* CaSi2 in R-3m, Ca on Si's site paired with one Si vacancy: PBEsol + transition-state theory with r2SCAN vibrations (remark: the same calculation in r2SCAN missed its lab check on diffusion in compounds; a lower path may exist; may not be converged with the cell's size; an unusually large prefactor, for which the harmonic approximation is untested) lg D of the migrating defect in the [001] direction (c axis), D in cm² s⁻¹, 300 °C -34.6
* ZnF2 (110) surface, reaction Zn* + F* + SiH4(g) → ZnH* + SiH3F(g) at a top Zn atom (originally bonded to 5 F), surface unit cell of 1.65 nm²: rev-vdW-DF2//r2SCAN+rVV10 (remark: not checked against measurements; a state may be metastable) ΔE_uptake of the ligand 0.06 eV
* α-cristobalite SiO2(101) with 4.9 single silanols per nm², band of the bend of OH bonded to Si (the 2nd highest in wavenumber of 3 such; one mode per cell) at the reacting site after the step Mo(CO)6 → Mo(CO)5* + CO, 1.6 nm² cell: r2SCAN+rVV10 (remark: not checked against measurements; the product may have lower forms) out-of-plane IR intensity per cell 13 km/mol
* amorphous In-Ga-Zn-O (In:Ga:Zn = 1:3:6), O atom (neighbours Ga at 1.85 Å (which has 4 O), Zn at 1.90 Å (4 O), Ga at 1.90 Å (4 O)), non-defective cell, melt-quench realization 4, spectrum broadened by 1 eV, photon energies calibrated using the experimental ZnO peak: LAK with a full core hole on r2SCAN geometries (remark: such values missed their lab check; a learned potential made the glass) photon energy at which the O K-edge absorption cross section first reaches 0.25 Mb 532.59 eV, O K-edge XAS centroid (528–548 eV) 538.78 eV, E_peak (O K-edge XAS, peak 1 of 3) 534.1 eV, energy of the 2nd of 3 maxima in the oxygen K-edge X-ray absorption spectrum 536.2 eV, hν at O K-edge XAS peak 3 of 3 538.8 eV
* a-Si2N2O surface with 1.7 NH2 nm⁻², 3.4 OH nm⁻² and 3.4 NH nm⁻², tricarbonyl(trimethylenemethane)ruthenium adsorbed on a full inhibitor layer of (dimethylamino)trimethylsilane (bound by SiMe3(NMe2) + H* → SiC3H9* + C2H7N; 2.5 per nm²), 1.18 nm² surface unit cell: ωB97M-V//r2SCAN+rVV10 (remark: not checked against measurements; one patch of a glass that a learned potential made; the slab has a lower form) energy change on adsorption of the intact molecule (negative if bound) -0.56 eV
* an isolated pair of neutral I and Tl atoms, lowest electronic state found, classical scattering by the repulsive part of the potential, I striking Tl at rest, by laboratory energy: scalar-relativistic r2SCAN (remark: not checked against measurements) nuclear stopping cross section per target atom at a projectile energy of 162 eV 467 eV Å², nuclear stopping cross section per target atom at a projectile energy of 486 eV 922 eV Å², nuclear stopping cross section per target atom at a projectile energy of 1621 eV 1800 eV Å², nuclear stopping cross section per target atom at a projectile energy of 4863 eV 3000 eV Å²
* a-Ta2O5 (4.7 OH/nm²), reaction O-H* + MoO2Br2 → O-MoOBr2(OH)*, 1.27 nm² supercell, gas pressure 10 Pa: transition-state theory on optB88-vdW//r2SCAN+rVV10 (remark: r2SCAN+rVV10 missed its lab check on sticking probabilities; a higher saddle may lie on the way; includes a surface proton's move; one patch of a glass that a learned potential made; other bonds change too; the slab has a lower form; with estimated vibrations) common logarithm of the forward reaction rate coefficient (per second, from the adsorbed state) at 250 °C 11.6
* polar orthorhombic (Pca21) Hf0.5Zr0.5O2 with Cr on 18.8% of the cation sites and compensating vacancies on 4.69% of the O sites, 0 GPa, Hf13Zr13Cr6O61 quasirandom supercell, single configuration: r2SCAN+rVV10 mass density 7.580 g/cm3
* reaction Ru(Me-amd)2* + H* → Ru(Me-amd)* + HMe-amd* on Ru(10-15), HMe-amd: N,N'-dimethylacetamidine, Me-amd: N,N'-dimethylacetamidinate: r2SCAN+rVV10//rev-vdW-DF2 (remark: this method puts whole depositions too far uphill) surface reaction energy ΔE, each adsorbate in its own cell -0.04 eV
* Br in place of one Mo atom 3.0 Å below the Mo(100) surface: r2SCAN+rVV10 on rescaled rev-vdW-DF2 geometries (remark: the same calculation in rev-vdW-DF2 missed its lab check on pure metals) energy to replace one molybdenum atom with bromine, referred to gaseous HBr less half a molecule of H2 and to solid molybdenum 3.72 eV, segregation energy relative to the equivalent site 4.6 Å below the surface (negative if this site is favored) -0.71 eV
* first intermediate in the aqueous cleavage of the Si-O bond of SiF3-OB(OH)2 (a cluster model of borosilicate glass) by acid hydrolysis with H3O⁺, 3 further explicit waters, etchant at 1 mol/L, associative path; at this point: adduct: ωB97M-V/SMD//B3LYP-D4 Wiberg bond index (WBI) for the Si-O bond to the departing group 0.67, partial charge on the central Si from IAO population analysis 2.06 e, net atomic charge of the leaving O from IAO population analysis -0.88 e
* AlF3 in the amorphous phase, reaction Al(hfac)3* → Al vacancy + Al(hfac)3(g) at a top Al atom (originally bonded to 5 F), surface unit cell of 1.39 nm²: r2SCAN+rVV10 (remark: not checked against measurements; a state may be metastable; crowded by its periodic images; one site of one small amorphous model) desorption energy of the volatile etch product 2.88 eV
* gaseous MgH(NHMe), name: hydrido(methylamido)magnesium: binary-encounter-Bethe (BEB) theory on Hartree-Fock orbitals with an ωB97M-V threshold (remark: not checked against measurements) ionization rate constant K_iz for Maxwellian electrons at T_e = 2 eV 5.4e-16 m³/s, ionization rate constant K_iz for Maxwellian electrons at T_e = 3 eV 3.3e-15 m³/s, ionization rate constant K_iz for Maxwellian electrons at T_e = 5 eV 1.7e-14 m³/s, ionization rate constant K_iz for Maxwellian electrons at T_e = 10 eV 7.5e-14 m³/s
* L12 Ir3Ta, DFT-r2SCAN optimised crystal structure: LAK + Boltzmann transport with a constant relaxation time (remark: the same calculation in r2SCAN missed its lab check on Hall coefficients for a constant mean free path) low-field Hall coefficient R_0 at T = 295 K 3.39 ×10⁻¹⁰ m³/C
* amorphous Hf2Si2O5N2, reaction Hf-O + H2O → Hf-OH + H-O of one molecule with one Hf-O bond, mean over 3 typical bonds: PBE0-D3(BJ) on r2SCAN+rVV10 geometries (remark: barely checked against measurements; a learned potential made the glass; probably about 0.2 eV too low, to judge by coupled cluster on molecules; the search is unsure in glasses with a metal; many such bonds gave no path; at some sites the attacked bond doesn't fully break; a higher saddle may lie on the way; at some sites a higher saddle may lie on the way) barrier height ΔE‡ relative to the infinitely separated molecule and glass 1.09 eV
* zinc-blende AlP in F-43m, boron on the aluminum site (BAl), neutral charge state: r2SCAN B self-force constant (same in all directions) 10.7 eV/Å²
* gas-phase dissociative electron attachment e⁻ + Ti(NMe2)3 → Ti(NMe2)2⁻ + NMe2: PBE0-D3(BJ)//ωB97X-D3(BJ) (remark: not checked against measurements) thermodynamic energy threshold E_thr at 0 K 3.19 eV
* Al_In + H near the interface of amorphous Al2O3 on amorphous In3GaZn2O8, z = 0.1 Å into amorphous Al2O3, with z = 0 at interface 1: HSE06 (remark: one site in one model; a metastable level; the glass itself may hold the carrier; includes a wider rearrangement of the stack; its depth differs with its charge; this method missed its lab check) (+2/+1) charge transition level above the VBM of amorphous In3GaZn2O8 0.52 eV
* bare diamond(100), with symmetric dimers (2×1), surface C atom (bonded to 4 C; 1.7 Å below the surface's top heavy atom; one of 8 alike): r2SCAN on r2SCAN+rVV10 geometries ground-state q_Bader(C) 0.03 e, Bader charge of C with the core hole (hole charge included) -0.93 e
* MgO in Fm-3m, In on Mg's site: DD-RSH-CAM (remark: a lower state may be missing; a further charge may be stable; this method missed its lab check) maximum stable charge state 1 e, lower limit of the stable charge states -1 e
* amorphous In-Ga-Zn oxide (In:Ga:Zn = 5:1:3), O atom (neighbours Ga at 1.82 Å (which has 3 O), In at 2.08 Å (5 O), In at 2.19 Å (6 O); 2.92 Å from the defect) at an O vacancy (charge +1; the missing O was bonded to 1 In, 1 Ga and 1 Zn; nearest metals Ga at 1.6 Å, Zn at 1.7 Å, In at 2.3 Å, Zn at 3.4 Å and In at 3.5 Å): LAK on r2SCAN geometries (remark: a learned potential made the glass; it may ionize in a larger cell; this form is never the stable one in HSE06) s contribution to the local spin moment in the PAW sphere 0.006 electrons, n_p↑ − n_p↓ within the atomic PAW sphere 0.061 electrons
* post-reactive complex for AlCl3 + Zn(C2H5)2 → Al(C2H5)Cl2 + Zn(C2H5)Cl (ligand exchange, gas phase), multiplicity: singlet: ωB97X-D3(BJ) d(Al–Cl) for the bond broken by the reaction 2.27 angstrom, Mayer bond order (MBO) of the Al–Cl bond cleaved during the reaction 0.66, d(Zn–C) for the bond broken by the reaction 4.46 angstrom, Mayer bond order (MBO) of the Zn–C bond cleaved during the reaction 0.00, d(Al–C) for the bond formed by the reaction 1.93 angstrom, Mayer bond order for the aluminum–carbon bond established in the course of the reaction 1.07
* sapphire (Al2O3), missing oxygen atom complexed with interstitial hydrogen (v_{O}–H_{i}), charge +1, C2 symmetry, local vibrational mode: the 3rd highest of 3: r2SCAN (remark: the H fills the vacancy) kinetic energy distribution (KED) fraction for the H atom in the defect 0.92, angle between the c axis and the displacement of the defect H atom 42 °
* the reaction SiH3OC(CH3)(CHC(CH3)(O))* → acac* + SiH3* on Ir(111), acac: acetylacetonate: rev-vdW-DF2 (remark: this method missed its lab check; the path may rise further; the barrier may be far too high, as the path may not begin at the reactant's lowest pose; it probably has a faster way to split; only an estimate, as no saddle converged; further bonds break past the saddle) apparent activation energy relative to the gas-phase reactant -0.91 eV
* bare W(110) surface, surface W atom (bonded to 10 W, and to F of the adsorbate; 0.1 Å above the adsorbate-free surface's top heavy atom; one of 4 alike) beside reacted F2 (split into 2 × F (on W)), 0.88 nm⁻² coverage: r2SCAN+rVV10 (remark: other products may be lower) min. W-W bond distance 2.68 angstrom, longest W–W bond 3.20 angstrom, length of the W-F bond to the adsorbed species 2.12 angstrom
* amorphous In-Ga-Zn-O (In:Ga:Zn = 4:1:1), O atom (bonded to 3 In and 1 Ga; 2.73 Å from the defect) at an O vacancy (charge 0; the missing O was bonded to 3 In and 1 Ga; nearest metals Ga at 1.5 Å, In at 1.8 Å, In at 2.3 Å, In at 2.8 Å and In at 3.8 Å): r2SCAN (remark: not checked against measurements; a learned potential made the glass; with the core hole its sign may differ) initial-state O 1s core-level shift (CLS) from the mean O binding energy in the defect-free film 0.50 eV, initial-state contribution to the O 1s binding energy shift, referenced to the same atom with no defect present -0.10 eV
* TaN in P-6m2, WC-type structure, in tension along [0001], other stresses relaxed: r2SCAN (remark: past the first instability in r2SCAN) lateral strain ε_lat parallel to [2-1-10] at 32.5% axial extension -1.8 %, lateral strain ε_lat parallel to [2-1-10] at 35% axial extension -1.8 %, lateral strain ε_lat parallel to [2-1-10] at 37.5% axial extension -2.0 %
* gaseous TaS2, name: tantalum disulfide: B2GP-PLYP-D3(BJ)//ωB97X-D3(BJ) (remark: not checked against measurements) first vertical ionization energy 8.12 eV, adiabatic ionisation energy 8.12 eV, vertical EA 2.14 eV, adiabatic electron affinity 2.18 eV, vertical detachment energy (VDE) of the anion 2.39 eV
* β-Si3N4(0001) (initially 6.0 F/nm² + 6.0 NH/nm²) after 1.3 (N → 3 F) exchanges per nm², surface unit cell of 1.50 nm²: r2SCAN+rVV10 (remark: a rebuilt layer, which a real surface needn't reach) average Bader charge, before surface modification, on surface Si atoms that receive 1 added F 3.25 e, ⟨q_Bader⟩ after modification, surface Si coordinated by 1 added F 3.29 e, average backbond length to N before the modification for surface Si bound to 1 of the added F (intact backbonds only) 1.719 angstrom, mean interatomic distance along intact Si–N back bonds in the modified surface, for surface Si binding 1 added F 1.707 angstrom
* gas-phase reaction Mg(OEt)2 + H2O → Mg(OH)(OEt) + EtOH: PBE0-D3(BJ) (remark: not checked against measurements) heat of reaction at 298 K (ΔH, negative if exothermic) 1.9 kJ/mol, reaction entropy change at 298 K, 1 bar 27 J/(mol K)
* amorphous In-Ga-Zn-O (In:Ga:Zn = 4:2:3), O atom (bonded to 2 In and 1 Zn; to 3 In and 1 Zn without the defect; 2.43 Å from the defect) at an O vacancy (charge +2; the missing O was bonded to 1 In, 1 Ga and 2 Zn; nearest metals Zn at 2.1 Å, In at 2.5 Å, Ga at 2.6 Å, Zn at 2.7 Å and Zn at 3.5 Å): r2SCAN (remark: such values missed their lab check; a learned potential made the glass; includes a lasting rearrangement of the glass) nuclear quadrupole coupling constant C_Q of ¹⁷O 6.05 MHz, asymmetry parameter of the nuclear quadrupole interaction 0.22
* SiO adsorbed on δ-Ni2Si(100) (b < a < c setting) with Ni termination: rev-vdW-DF2 change in zero-point energy upon adsorption 0.04 eV, net QTAIM charge on the adsorbate -0.52 e, Δφ on adsorption at 1.05 nm² per adsorbate 0.06 eV, wavenumber of the stiffest harmonic adsorbate mode 610 cm⁻¹